DFT (r2SCAN) predicts that orthorhombic rhodium orthovanadate (Cmcm) has a density of 5.02 g/cc, an E_hull (compound itself excluded from the hull) of -46 meV per atom and a cohesive energy E_c of 5.42 eV atom⁻¹.

hybrid DFT (HSE06) gives orthorhombic Tl4Te2SeS (Pmc2_1) a calculated band gap of 0.5 eV.

DFT (r2SCAN) predicts that a monoclinic KBaBiUO7(100) slab (P2_1/m) (remark: may be polar) has a specific surface energy of 0.7 J m⁻².

r²SCANh predicts that LiZn2AlS4 (I-4) has a formation enthalpy of -1.3 eV atom⁻¹.

r²SCAN+rVV10 predicts that monoclinic Ca2AgBiTe4 (P2/m) has a net magnetization of 0.0 μB per atom.

DFT (r2SCAN) predicts that rhombohedral Fe3O2(O2)3 (R-3m) has an average volume per atom of 11 Å^3/atom.

r²SCAN+U gives orthorhombic Hg2TiO4 (Fddd) a formation enthalpy of -1.6 eV atom⁻¹.

hybrid DFT (HSE06) gives HgCd3In2As2S4 (Pmn21) a formation enthalpy of -0.5 eV atom⁻¹.

an optimally tuned hybrid (PBE-based, with a spin-orbit correction) predicts that triclinic SrHg3B4O10 (P1) has a calculated lowest direct band gap minus fundamental band gap from the optimally tuned hybrid of 0.04 eV.

anisotropic Eliashberg theory in r²SCAN gives tetragonal Sc4GeS3 (I4/mmm) an anisotropic Eliashberg Tc with the r2SCAN functional (incl. SOC correction, if any) of 0.2 K.

DFT (r2SCAN) predicts that monoclinic Cu2MnS2 (C2) has an average volume per atom of 17 Å^3/atom.

a constant relaxation time in r²SCAN with spin-orbit coupling gives trigonal SbS (P-3m1) (temperature: 300, doping: 20) an n-type Seebeck coefficient S (CRTA, n = 10²⁰ cm⁻³, T = 300 K) of -42 μV/K and a thermopower at room temperature for hole doping of 10²⁰ cm⁻³ within the constant scattering time approximation of 47 μV/K.

DFT (r2SCAN) predicts that tetragonal Ca4MgS5 (I4/m) has a shear modulus G of 44 GPa and a Young's modulus of 107 GPa.

r²SCAN+D4 predicts that tetragonal ZrNbTe (P4/nmm) has a formation enthalpy of -0.6 eV atom⁻¹.

DFT (r2SCAN) gives rhombohedral ordered W0.5Mo0.5O3 (R3) an average volume per atom of 13 Å^3/atom.

r²SCAN+rVV10 gives trigonal MoTc (P-3m1) a formation enthalpy of 0.1 eV atom⁻¹.

DFT (r2SCAN) gives K3Ba4AgZr4Nb4O24 (P-43m) a formation enthalpy of -3.1 eV atom⁻¹.

r²SCAN+rVV10 gives trigonal InAsSe3 (P3m1) a net magnetization of 0.0 μB per atom.

r²SCAN+rVV10 gives ScTiH4 (P4/mmm) a plasma frequency ω_p along a of 1.32 eV, a plasma frequency ω_p along b of 1.32 eV, a plasma frequency along the c axis of 1.77 eV and a max. eigenvalue of the ω_p tensor of 1.77 eV.

AMSET without the carriers' screening of phonons (r²SCAN's bands fitted to HSE06's, with spin-orbit coupling) gives monoclinic InGaTe3Se2 (Cm) (temperature: 300, bands: hse06, carriers: electrons, doping: 19) an electron mobility at room temperature (AMSET) of 65 cm²/(V s), an electron mobility μ_e at room temperature along the second-highest-mobility axis (AMSET) of 57 cm²/(V s), a fraction of electron scattering due to polar phonons in the pure crystal at room temperature of 95 %, a polar optical phonon scattering rate of electrons in the pure crystal at room temperature of 78.3 per ps, a μ_e (n = 10¹⁹ cm⁻³, 300 K, AMSET) of 55 cm²/(V s) and an electrical conductivity σ calculated with AMSET for 10¹⁹ cm⁻³ electron doping at room temperature of 88 S/cm.

DFT (r2SCAN) predicts that trigonal Sc4SbSeBr4 (P3m1) has a photon-energy span of the optically clear window above the lowest-lying plasmon mode of 0.00 eV, a photon-energy span of the hyperbolic band of 0.27 eV, a chroma of 1, a CIELAB lightness of 45, a CIELAB a* of -1 and a b* of 0.0.

DFT (r2SCAN) predicts that a tetragonal TaNb2B2(101) slab (P4/mbm) has a specific surface energy of 3.5 J m⁻².

r²SCAN+U predicts that tetragonal lithium nickelate (I4_1/amd) has a shear modulus G of 95 GPa and a Young's modulus of 234 GPa.

DFT (r2SCAN) gives tetragonal ZrTa2N (P4/nmm) a shear modulus G of 81 GPa and a Young's modulus of 216 GPa.

DFT (r2SCAN) gives Mg3Zr12N16 (R-3m) an average volume per atom of 12 Å^3/atom.

r²SCAN+U predicts that hexagonal nickel(II) dichromate (P6_3/m) (remark: the magnetic order is undecided) has a maximum magnetic moment on an individual atom of 1.67 μ_B, a μ_0M_s of 0.00 T and a min(E_non-FM) − E_FM of 0.0 meV per magnetic atom.

r²SCAN+rVV10 gives a rhombohedral ordered W0.25Mo0.75Te2(0001) slab (R3m) a specific surface energy of 0.2 J m⁻².

DFT (r2SCAN) predicts that hexagonal Ba2C12HF (P-6m2) has a shear modulus G of 87 GPa and a Young's modulus of 215 GPa.

r²SCAN+U predicts that triclinic Y2Cu(SO4)2(TeO3)2 (P-1) has a calculated band gap of 2.7 eV.

hybrid DFT (HSE06) predicts that tetragonal K2TaSbO6 (P4/mmm) has a net magnetization of 0.0 μB per atom.

DFT (r2SCAN) gives MgSn2F6 (Pmn21) a r2SCAN electronic dielectric constant of 2.89.

r²SCAN+U, with HSE06's ε∞ gives rhombohedral chromic oxide (R-3c) a static k value of 10. Measurements on it find a static permittivity of 12 (corundum, at about 2 MHz).